formula, symmetry, theory, remark, result
cubic LaRhSi, No. 198, r2SCAN meta-GGA, -, colour parameter L* 78; a* 1; b* 8; C* 9
Mg3InSn2, Cmmm, r2SCAN meta-GGA, "metallic, and in good metals electrons carry most of the heat", Pugh ratio (K/G) 3.77; longitudinal wave speed c_L 3.64 km s⁻¹; shear-wave speed c_s 1.61 km s⁻¹; average sound speed v_avg 1.82 km s⁻¹; Θ_D 190 K; minimum lattice contribution to the thermal conductivity 0.47 W/(m·K)
NbCrPt2, P4/mmm, r2SCAN meta-GGA, -, Im ε_inter at ħω = 3 eV 29; Im ε_inter at ħω = 5 eV 9.6
monoclinic TlSrCdBr5, No. 15, r2SCAN+rVV10, -, Tl 6s PDOS per atom integrated over occupied states 2.0; band center ε_6s − E_VBM of occupied Tl states -3.06 eV; Tl 6p PDOS per atom integrated over occupied states 0.8; Cd 4d PDOS per atom integrated over occupied states 10; band center ε_4d − E_VBM of occupied Cd states -7.09 eV; Br 4p PDOS per atom integrated over occupied states 5.6
tetragonal LaY4Mg5, No. 123, r2SCAN meta-GGA, -, net magnetization 0.02 μB/atom
orthorhombic Ca2Rh3Ir2B4, No. 69, r2SCAN meta-GGA, -, Ca 3d projected DOS at the Fermi level (states/eV per Ca atom) 0.15; Rh 4d projected DOS at the Fermi level (states/eV per Rh atom) 0.40; Ir 5d projected DOS at the Fermi level (states/eV per Ir atom) 0.29; B 2p projected DOS at the Fermi level (states/eV per B atom) 0.28
body-centered cubic zirconium, -, r2SCAN meta-GGA, -, formation energy per atom 0.13 eV per atom
monoclinic K2PuBr4Cl2, No. 12, r2SCAN+rVV10, -, formation energy per atom -1.95 eV per atom
orthorhombic CaIrGa, No. 74, r2SCAN meta-GGA, -, small-sphere absorption in water over the 400–700 nm range 24 μm²/μm³; small-sphere absorption in water over the 700–1350 nm range 5.5 μm²/μm³
rhombohedral Ra2NBr, No. 166, r2SCAN+rVV10, -, conduction-band density-of-states effective mass 0.24 m0; effective density of states at the conduction band edge at 300 K 3e+18 per cm³; energy separation to the next conduction band 1.68 eV; valence-band hole effective mass 1.5 m0; density of states effective mass of holes 4.0 m0; valence-band effective DOS at 300 K 2e+20 per cm³
orthorhombic Rb2AgBr2Cl2, No. 25, r2SCAN+rVV10, -, energy above the convex hull 50 meV per atom; cohesive energy 2.91 eV per atom; density 3.50 g/cm^3
TlInHfF6, P42nm, r2SCAN meta-GGA, -, thallium electric field gradient (V_zz) 11.5 ×10²¹ V/m²; η of the EFG at Tl 0.77; indium electric field gradient (V_zz) 4.79 ×10²¹ V/m²; η of the EFG at In 0.42; absolute value of the nuclear quadrupole coupling constant of indium 89.4 MHz; highest ν_NQR(In) 14.7 MHz
hexagonal Hf3Ti, No. 194, r2SCAN meta-GGA, -, NN Hf–Ti separation 3.04 Å
CuGe, P63/mmc, r2SCAN meta-GGA, -, Cu 3d PDOS per atom integrated over occupied states 9.7; mean energy of the filled copper 3d states measured from the Fermi level -3.89 eV; Ge 4s PDOS per atom integrated over occupied states 1.7; mean energy of the filled germanium 4s states measured from the Fermi level -8.44 eV; Ge 4p PDOS per atom integrated over occupied states 2.9; mean energy of the filled germanium 4p states measured from the Fermi level -3.52 eV
monoclinic InTaI6, No. 12, r2SCAN+rVV10, -, indium electric field gradient (V_zz) 8.93 ×10²¹ V/m²; η of the EFG at In 0.50; absolute value of the nuclear quadrupole coupling constant of indium 167 MHz; highest ν_NQR(In) 27.2 MHz; tantalum electric field gradient (V_zz) 11.3 ×10²¹ V/m²; η of the EFG at Ta 0.04
monoclinic Sr2SnO2Se2, No. 12, HSE06 hybrid DFT, -, calculated band gap 2.73 eV